{"compound": "TaNbCN", "space_group": "Pmm2", "system": "2 + 2 superlattice", "method": "r2SCAN", "density [g/cm³]": 11.14, "mean distance to the nearest neighbour [Å]": 2.217, "lattice constant a [Å]": 3.000, "lattice constant b [Å]": 11.47, "lattice constant c [Å]": 5.197, "mean distance from N to its 6 nearest neighbours [Å]": 2.255}
{"compound": "Bi2FeRuO6", "space_group": "R3", "system": "(2+2) SL", "method": "PBEsol", "remark": "doubtful", "density [g/cm³]": 9.175, "mean distance to the nearest neighbour [Å]": 2.073, "lattice constant a [Å]": 5.617, "lattice constant c [Å]": 26.66, "mean distance from Ru to its 6 nearest neighbours [Å]": 2.022, "mean distance from Fe to its 6 nearest neighbours [Å]": 2.043}
{"compound": "cubic CsGeBr3", "space_group": "Pm-3m", "method": "r2SCAN", "density [g/cm³]": 4.369, "mean distance to the nearest neighbour [Å]": 2.995, "lattice constant a [Å]": 5.531, "mean distance from Ge to its 6 nearest neighbours [Å]": 2.766}
{"compound": "ZrSnSe2S2", "space_group": "P3m1", "system": "4 + 4 superlattice", "method": "PBE+D3(BJ)", "density [g/cm³]": 5.050, "mean distance to the nearest neighbour [Å]": 2.626, "lattice constant a [Å]": 3.715, "lattice constant c [Å]": 23.76, "mean distance from S to its 3 nearest neighbours [Å]": 2.584, "mean distance from Se to its 3 nearest neighbours [Å]": 2.684}
{"compound": "MoWN2", "space_group": "P-3m1", "system": "1 + 1 superlattice", "method": "PBE", "density [g/cm³]": 12.61, "mean distance to the nearest neighbour [Å]": 2.183, "lattice constant a [Å]": 2.855, "lattice constant c [Å]": 5.746, "mean distance from Mo to its 6 nearest neighbours [Å]": 2.193, "mean distance from W to its 6 nearest neighbours [Å]": 2.179}
{"compound": "RuPd", "space_group": "R-3m", "system": "2 + 2 superlattice", "method": "PBE", "density [g/cm³]": 11.86, "mean distance to the nearest neighbour [Å]": 2.656, "lattice constant a [Å]": 2.732, "lattice constant c [Å]": 26.96, "mean distance from Pd to its 12 nearest neighbours [Å]": 2.770, "mean distance from Ru to its 12 nearest neighbours [Å]": 2.708}
{"compound": "ordered ZnSe0.5Te0.5", "space_group": "P3m1", "method": "PBEsol", "density [g/cm³]": 5.589, "mean distance to the nearest neighbour [Å]": 2.489, "lattice constant a [Å]": 4.129, "lattice constant c [Å]": 6.787, "mean distance from Zn to its 4 nearest neighbours [Å]": 2.536}
{"compound": "PdNiGeSi", "space_group": "Pm", "method": "PBE", "density [g/cm³]": 7.665, "mean distance to the nearest neighbour [Å]": 2.380, "lattice constant a [Å]": 5.509, "lattice constant b [Å]": 3.451, "lattice constant c [Å]": 6.057, "β of the conventional cell [°]": 90.04}
{"compound": "ordered HfTa0.5Nb0.5CN", "space_group": "R3m", "system": "(1+1) SL", "method": "PBE", "density [g/cm³]": 12.28, "mean distance to the nearest neighbour [Å]": 2.241, "lattice constant a [Å]": 3.192, "lattice constant c [Å]": 31.40, "mean distance from Nb to its 6 nearest neighbours [Å]": 2.256, "mean distance from Ta to its 6 nearest neighbours [Å]": 2.242}
{"compound": "ordered HgTe0.5Se0.5", "space_group": "P3m1", "method": "PBEsol", "density [g/cm³]": 7.930, "mean distance to the nearest neighbour [Å]": 2.704, "lattice constant a [Å]": 4.477, "lattice constant c [Å]": 7.333, "mean distance from Te to its 4 nearest neighbours [Å]": 2.795}
{"compound": "CaCdAsH", "space_group": "P4/mmm", "system": "(2+2) SL", "method": "PBEsol", "density [g/cm³]": 4.863, "mean distance to the nearest neighbour [Å]": 2.444, "lattice constant a [Å]": 4.557, "lattice constant c [Å]": 15.03, "mean distance from Ca to its 2 nearest neighbours [Å]": 2.279, "mean distance from Cd to its 2 nearest neighbours [Å]": 2.279}
{"compound": "HfTiCN", "space_group": "P3m1", "method": "r2SCAN", "density [g/cm³]": 9.526, "mean distance to the nearest neighbour [Å]": 2.203, "lattice constant a [Å]": 3.089, "lattice constant c [Å]": 5.323, "mean distance from Ti to its 6 nearest neighbours [Å]": 2.195}
{"compound": "ordered Ga0.5Al0.5As0.5P0.5", "space_group": "Pc", "system": "(2+2) SL", "method": "PBEsol", "density [g/cm³]": 3.917, "mean distance to the nearest neighbour [Å]": 2.383, "lattice constant a [Å]": 6.451, "lattice constant b [Å]": 7.850, "lattice constant c [Å]": 6.784, "β of the conventional cell [°]": 90.00}
{"compound": "AgAuCu2Sn2", "space_group": "I4mm", "system": "(1+1) SL", "method": "r2SCAN", "density [g/cm³]": 10.16, "mean distance to the nearest neighbour [Å]": 2.697, "lattice constant a [Å]": 4.161, "lattice constant c [Å]": 12.64, "mean distance from Ag to its 9 nearest neighbours [Å]": 2.799, "mean distance from Au to its 9 nearest neighbours [Å]": 2.805}
{"compound": "MgCdO2", "space_group": "Cm", "method": "PBE", "density [g/cm³]": 4.851, "mean distance to the nearest neighbour [Å]": 2.050, "lattice constant a [Å]": 12.45, "lattice constant b [Å]": 3.461, "lattice constant c [Å]": 6.071, "β of the conventional cell [°]": 118.0}
{"compound": "ordered Mo0.5W0.5TeSe", "space_group": "P3m1", "system": "(2+2) SL", "method": "rev-vdW-DF2", "density [g/cm³]": 8.357, "mean distance to the nearest neighbour [Å]": 2.615, "lattice constant a [Å]": 3.424, "lattice constant c [Å]": 27.12, "mean distance from W to its 6 nearest neighbours [Å]": 2.647, "mean distance from Mo to its 6 nearest neighbours [Å]": 2.641}
{"compound": "Sc2TaVAl2As2", "space_group": "Pm", "system": "1 + 1 superlattice", "method": "PBEsol", "density [g/cm³]": 6.539, "mean distance to the nearest neighbour [Å]": 2.584, "lattice constant a [Å]": 5.221, "lattice constant b [Å]": 3.761, "lattice constant c [Å]": 6.799, "β of the conventional cell [°]": 90.34}
{"compound": "Mg2Pt2TlHgSi2", "space_group": "P3m1", "system": "3 + 3 superlattice", "method": "PBE", "density [g/cm³]": 8.969, "mean distance to the nearest neighbour [Å]": 2.677, "lattice constant a [Å]": 4.204, "lattice constant c [Å]": 32.66, "mean distance from Hg to its 11 nearest neighbours [Å]": 2.960, "mean distance from Tl to its 11 nearest neighbours [Å]": 3.427}
{"compound": "CoNiGe4", "space_group": "P4/mmm", "method": "PBEsol", "density [g/cm³]": 7.636, "mean distance to the nearest neighbour [Å]": 2.427, "lattice constant a [Å]": 3.975, "lattice constant c [Å]": 5.616, "mean distance from Ge to its 10 nearest neighbours [Å]": 2.659}
{"compound": "wurtzite HgS", "space_group": "P63mc", "experiment": "HgS (trigonal, red, P3121): density = 8.1 g/cm³ (293 K)", "method": "r2SCAN", "density [g/cm³]": 7.374, "mean distance to the nearest neighbour [Å]": 2.569, "lattice constant a [Å]": 4.201, "lattice constant c [Å]": 6.854, "mean distance from Hg to its 4 nearest neighbours [Å]": 2.572}
{"compound": "SiC3", "space_group": "P-4m2", "method": "PBE", "density [g/cm³]": 3.296, "mean distance to the nearest neighbour [Å]": 1.697, "lattice constant a [Å]": 2.803, "lattice constant c [Å]": 4.112, "mean distance from Si to its 4 nearest neighbours [Å]": 1.835}
{"compound": "ordered InAl0.5Ga0.5O3", "space_group": "R3", "system": "(2+2) SL", "method": "PBE", "density [g/cm³]": 6.352, "mean distance to the nearest neighbour [Å]": 1.977, "lattice constant a [Å]": 5.264, "lattice constant c [Å]": 27.61, "mean distance from Al to its 6 nearest neighbours [Å]": 1.976, "mean distance from Ga to its 6 nearest neighbours [Å]": 2.040}
{"compound": "h-ScN", "space_group": "P63/mmc", "experiment": "ScN (B1, Fm-3m): density = 4.21 g/cm³", "method": "PBEsol", "density [g/cm³]": 3.729, "mean distance to the nearest neighbour [Å]": 2.131, "lattice constant a [Å]": 3.691, "lattice constant c [Å]": 4.452, "mean distance from Sc to its 4 nearest neighbours [Å]": 2.155}
{"compound": "ordered GaSb0.5As0.5", "space_group": "P-4m2", "system": "(2+2) SL", "method": "PBE", "density [g/cm³]": 5.208, "mean distance to the nearest neighbour [Å]": 2.577, "lattice constant a [Å]": 4.235, "lattice constant c [Å]": 11.95, "mean distance from As to its 4 nearest neighbours [Å]": 2.533, "mean distance from Sb to its 4 nearest neighbours [Å]": 2.653}
{"compound": "ZrMoN2", "space_group": "P-6m2", "method": "LDA", "density [g/cm³]": 8.469, "mean distance to the nearest neighbour [Å]": 2.168, "lattice constant a [Å]": 2.966, "lattice constant c [Å]": 5.540, "mean distance from Zr to its 6 nearest neighbours [Å]": 2.276}
{"compound": "ordered Cs0.5K0.5AlF4", "space_group": "P-4m2", "system": "(1+1) SL", "method": "r2SCAN", "density [g/cm³]": 2.982, "mean distance to the nearest neighbour [Å]": 1.886, "lattice constant a [Å]": 7.360, "lattice constant c [Å]": 3.885, "mean distance from K to its 8 nearest neighbours [Å]": 2.951, "mean distance from Cs to its 8 nearest neighbours [Å]": 2.992}
{"compound": "SnSi2", "space_group": "I4_1/amd", "method": "PBEsol", "density [g/cm³]": 3.968, "mean distance to the nearest neighbour [Å]": 2.459, "lattice constant a [Å]": 4.092, "lattice constant c [Å]": 17.48, "mean distance from Sn to its 4 nearest neighbours [Å]": 2.570}
{"compound": "ferroelectric lithium metaniobate", "space_group": "R3c", "experiment": "density = 4.64 g/cm³ (trigonal, X-ray density), a = 5.148, c = 13.863 Å (hexagonal axes)", "method": "PBEsol", "density [g/cm³]": 4.684, "mean distance to the nearest neighbour [Å]": 1.915, "lattice constant a [Å]": 5.127, "mean distance from Nb to its 6 nearest neighbours [Å]": 1.997}
{"compound": "ordered Zn2PI0.5Br0.5", "space_group": "P3m1", "system": "(2+2) SL", "method": "PBE+D3(BJ)", "density [g/cm³]": 4.534, "mean distance to the nearest neighbour [Å]": 2.386, "lattice constant a [Å]": 4.012, "lattice constant c [Å]": 27.86, "mean distance from I to its 3 nearest neighbours [Å]": 2.771, "mean distance from Br to its 3 nearest neighbours [Å]": 2.653}
{"compound": "HfZrTi2Ge4", "space_group": "P2/m", "system": "2 + 2 superlattice", "method": "PBEsol", "density [g/cm³]": 7.997, "mean distance to the nearest neighbour [Å]": 2.686, "lattice constant a [Å]": 4.712, "lattice constant b [Å]": 3.801, "lattice constant c [Å]": 15.21, "β of the conventional cell [°]": 90.11}
{"compound": "CoAgCu2", "space_group": "I4/mmm", "method": "PBEsol", "remark": "not the ground state", "density [g/cm³]": 9.748, "mean distance to the nearest neighbour [Å]": 2.584, "lattice constant a [Å]": 3.754, "lattice constant c [Å]": 7.105, "mean distance from Co to its 12 nearest neighbours [Å]": 2.608}
{"compound": "K2TlInO2Se2", "space_group": "Pmm2", "system": "(1+1) SL", "method": "PBEsol", "density [g/cm³]": 4.654, "mean distance to the nearest neighbour [Å]": 2.381, "lattice constant a [Å]": 3.607, "lattice constant b [Å]": 4.239, "lattice constant c [Å]": 13.71, "mean distance from In to its 2 nearest neighbours [Å]": 2.120}